Simulation summary

formula & case & functional & remark & result \\
\hline
SiO2/4H-SiC(11-20) interface & C atom (bonded to 3 Si at 1.77 to 1.78 Å; 2.1 Å from the defect's centre; 5.5 Å into the 4H-SiC from the interface) at a Si vacancy (charge -3; spin moment 1 μB; 3.8 Å into the 4H-SiC from the interface) in a stack & PBEsol ΔSCF on HSE06 geometries & atoms' shifts narrowly missed their lab check; one small model of the interface & initial-state contribution to the C 1s core-level shift relative to the same atom without the defect -2.49 eV; contribution of final-state screening to the carbon 1s XPS shift compared with the same atom without the defect -0.36 eV \\
clean MgO(100) & C atom (bonded to 3 H and C; one of 4 alike) of intact adsorbed SiH3(NiPr2), coverage 0.71 per nm² & r²SCAN ΔSCF on r²SCAN+rVV10 geometries & not checked against measurements & initial-state C 1s binding energy shift with respect to C bound to 3 H and another C in gaseous SiH3(NiPr2) -0.38 eV \\
hydroxylated α-Al2O3(0001), with 15.3 bridging OH per nm² & C atom (bonded to H, 2 C and La; one of 15 alike) of intact adsorbed LaCp3, coverage 0.73 per nm² & r²SCAN ΔSCF on r²SCAN+rVV10 geometries & not checked against measurements & initial-state part of the C 1s shift (relative to C bonded to H, 2 C and La in gaseous LaCp3) -0.71 eV \\
bare hexagonal La2O3(0001) surface & C atom (bonded to 3 H and O) of intact adsorbed MeOH, coverage 0.83 per nm² & r²SCAN ΔSCF on r²SCAN+rVV10 geometries & not checked against measurements; at best metastable, as a reacted form is lower & initial-state part of the C 1s shift (relative to C bonded to 3 H and O in gaseous MeOH) 0.06 eV \\
hydroxylated α-cristobalite SiO2(101) (single silanols, 4.9 OH/nm²) & C atom (in C8H21HfO4; bonded to 2 H, O and C; C-O 1.42 Å, C-C 1.51 Å; one of 3 alike) of reacted Hf(OEt)4 (turned into C8H21HfO4 (with H from the slab, on O)), coverage 0.61 per nm² & r²SCAN ΔSCF on r²SCAN+rVV10 geometries & not checked against measurements; other products may be lower & initial-state part of the C 1s shift (relative to C bonded to 2 H, O and C in gaseous Hf(OEt)4) 0.23 eV \\
F-terminated monoclinic HfO2(001) (7.6 bridging F/nm²) & C atom (bonded to 2 O) of intact adsorbed CO2, coverage 0.95 per nm² & r²SCAN ΔSCF on r²SCAN+rVV10 geometries & not checked against measurements; one of several forms of this termination; the surface is metastable, as it has a lower form & initial-state contribution to the carbon 1s chemical shift from carbon with 2 bonded oxygen neighbours in CO2 vapour 1.33 eV \\
clean Cu(111) surface & C atom (bonded to O and 3 C; one of 4 alike) of intact adsorbed Hf(OtBu)4, coverage 0.67 per nm² & r²SCAN ΔSCF on r²SCAN+rVV10 geometries & not checked against measurements & initial-state part of the C 1s shift (relative to C bonded to O and 3 C in gaseous Hf(OtBu)4, after adding the adsorbate-free surface's work function) 1.18 eV \\
bare C54-TiSi2(001) & C atom (bonded to H, 2 C and Zr; one of 5 alike) of intact adsorbed ZrCp(NMe2)3, coverage 0.64 per nm² & r²SCAN ΔSCF on r²SCAN+rVV10 geometries & not checked against measurements; the thin slab distorts; the surface is metastable, as it has a lower form; at best metastable, as a reacted form is lower & initial-state part of the C 1s shift (relative to C bonded to H, 2 C and Zr in gaseous ZrCp(NMe2)3, after adding the adsorbate-free surface's work function) 0.91 eV \\
hydroxylated monoclinic ZrO2(-111), with 4.5 bridging OH per nm² & C atom (bonded to H, C and 2 Co) of intact adsorbed dicobalt hexacarbonyl tert-butylacetylene, coverage 0.75 per nm² & r²SCAN ΔSCF on r²SCAN+rVV10 geometries & not checked against measurements; at best metastable, as a reacted form is lower & initial-state part of the C 1s shift (relative to C bonded to H, C and 2 Co in gaseous CCTBA) 0.08 eV \\
bare Ge(100), with buckled dimers (p(2×2)) & C atom (bonded to H and 2 C) of intact adsorbed pyrrole, coverage 0.78 per nm² & r²SCAN ΔSCF on r²SCAN+rVV10 geometries & not checked against measurements & initial-state part of the C 1s shift (relative to C bonded to H and 2 C in gaseous pyrrole) 1.80 eV \\
clean (110) face of SnO2 in the rutile structure & C atom (in C5HF6O2; bonded to O and 2 C; one of 2 alike) of reacted hexafluoroacetylacetone (enol) (split into C5HF6O2 (on Sn) and H (on O)), coverage 0.78 per nm² & r²SCAN ΔSCF on r²SCAN+rVV10 geometries & not checked against measurements; other products may be lower & initial-state part of the C 1s shift (relative to C bonded to O and 2 C in gaseous Hhfac, a mean over 2 such atoms) 0.66 eV \\
clean GaN(10-10) & C atom (in C5HF6O2; bonded to 3 F and C; C-F 1.31 to 1.47 Å, C-C 1.50 Å) of reacted hexafluoroacetylacetone (enol) (split into C5HF6O2 (on Ga and N) and H (on N)), coverage 1.01 per nm² & r²SCAN ΔSCF on r²SCAN+rVV10 geometries & not checked against measurements; other products may be lower & initial-state part of the C 1s shift (relative to C bonded to 3 F and C in gaseous Hhfac, 1.34, 1.34, 1.34 and 1.52 Å from its heavy neighbours) -0.08 eV \\